Calculated properties

monoclinic K2Rb2HClBr2 [P2/m]
functional: r2SCANh
remark: doubtful: it includes the strain energy of another functional's geometry
ΔE_mix vs. P2/m K4HClBr2 and P2/m Rb4HClBr2: 10.54 meV atom⁻¹

SrRu2Ge2 [I4/mmm], (101) surface, 4.0 Å film
functional: r²SCAN
work function: 4.70 eV

monoclinic FeTeO3F(001) surface [P2_1/c], 18.5 Å film
functional: HSE
remark: not the ground state
max. atomic spin moment ms: 4.169 μB

La2Pt3HfGe4 [P-4m2], Al substituting for Pt (4-fold site), 16.7% Al
functional: HSE
D(E) averaged from about 0.4 eV below to about 0.4 eV above EF: 0.342 states/eV per atom

post-perovskite CoNaF3(110) surface, 8.5 Å film
functional: HSE
remark: doubtful: two programs disagree under PBEsol
calculated band gap: 4.56 eV

orthorhombic NbTiSi4 [F222]
functional: optB88-vdW
D(E) averaged from about 0.4 eV below to about 0.4 eV above EF: 0.292 states/eV per atom

monoclinic Al3Cu7 [C2/m]
functional: TASK
D(E) averaged from about 0.2 eV below to about 0.2 eV above EF: 0.234 states/eV per atom

tetragonal Ga2Sc2La(100) surface [I4/mmm], 8.8 Å film
functional: r2SCAN+SOC
D(E) averaged from about 0.2 eV below to about 0.2 eV above EF: 1.049 states/eV per atom

Mg5MnPt6 [Immm], (001) surface, 12.4 Å film
functional: r²SCAN
⟨dNN⟩: 2.684 angstrom
extent of the slab's atomic coordinates along the surface normal: 10.84 angstrom
separation of the closest pair of atoms: 2.595 angstrom

orthorhombic CuRu4Ta3 [Pmmm], neutral interstitial B atom (B(i)), 32-atom cell
functional: BEEF-vdW
D(E) averaged from about 0.4 eV below to about 0.4 eV above EF: 0.557 states/eV per atom

Pt6AgSn [P4/mmm]
functional: r²SCAN
D(E) averaged from about 0.4 eV below to about 0.4 eV above EF: 0.810 states/eV per atom

orthorhombic ZnSn2O3 [Pmn2_1]
functional: HSE06+D3(BJ)
calculated band gap: 1.69 eV

tetragonal Ni3Fe2Mn5(110) surface [P4/mmm], 4.0 Å film
functional: PBEsol+DMFT
calculated band gap: 0.00 eV

hexagonal AlMoTiC(11-20) surface [P6_3mc], 7.5 Å film
functional: HISS
D(E) averaged from about 0.2 eV below to about 0.2 eV above EF: 0.308 states/eV per atom

rhombohedral In3MgCa2Sr2 [R3m]
functional: mBEEF
D(E) averaged from about 0.4 eV below to about 0.4 eV above EF: 0.532 states/eV per atom

orthorhombic InAuTe2 [Pccm], 2D sheet, 2 layers
functional: r2SCAN+rVV10
conduction band minimum below the vacuum level: 4.30 eV